DFT results

## normal Si-O bond in the near-interface region of SiO2 on GaN(1-100), 1.3 Å into the amorphous SiO2 from interface 1, total charge 0, reaction: Si-O + H2O → Si-OH + H-O
HISS results
remark: one path at one site in one model; the bonds that change differ from those named; may include a change elsewhere in the stack; not checked against measurements
energy of the initial state relative to the neutral site alone and H2O in the gas: -0.01 eV
energy of the transition state relative to the neutral site alone and H2O in the gas: 2.25 eV
energy of the final state relative to the neutral site alone and H2O in the gas: -0.61 eV